Calculated properties

| formula | space group | system | theory | remark | result |
|---|---|---|---|---|---|
| monoclinic HfO2 | P21/c, monoclinic | Sr-for-Hf substitution (Sr(Hf)), μ_tot(q = 0) = 0 μB, μ_tot(q = -1) = 1 μB, q = 0 in a metastable atomic configuration | DD-r²SCAN | one charge is never the lowest (negative U); from an extrapolated curve; such barriers missed their lab check, and real ones can be far lower | classical barrier to electron trapping by the defect in charge state 0, from configuration-coordinate curves 0.04 eV; Marcus barrier for electron capture in charge state 0 0.21 eV |
| beta-N4Si3 | P63/m, hexagonal | As-for-N substitution (As(N)), 3-coordinate N site, mean N–Si bond length 1.74 Å, spin-only moments 1 μB (charge +1) and 0 μB (charge 0), charge +1 in a higher-lying local minimum | HISS | one charge is never the lowest (negative U); such barriers missed their lab check, and real ones can be far lower | classical barrier for hole capture at charge state 0 (configuration-coordinate diagram) 0.03 eV; Marcus-theory energy barrier to hole capture, initial charge 0 0.00 eV |